Crystal & Symmetry & System & Functional & Remark & Highest zone-center phonon frequency [cm-1] \\
\hline
Eu2MnH6 & P-3m1 & - & DFT (PBEsol) & without LO-TO splitting & 1554 \\
UReB3 & P63/mmc & +2.4% uniaxial strain along [11-20], other dimensions held & DFT (PBEsol) & without LO-TO splitting & 928 \\
AlIn2S4 & I-4, No. 82 & - & PET-MAD-S 1.6 (machine-learned potential) & without LO-TO splitting & 413 \\
Sn6Au3La2 & I4mm, No. 107 & - & PET-OMat-S (machine-learned potential) & without LO-TO splitting & 189 \\